DFT-PBEsol gives the (001) surface of YCrO4 (I41/a) (8.4 Å film) a workfunction of 4.85 eV.

DFT-PBE gives the Al<sub>2</sub>AsInLu<sub>2</sub>(010) surface (Amm2) (8.4 Å slab) a workfunction of 3.85 eV.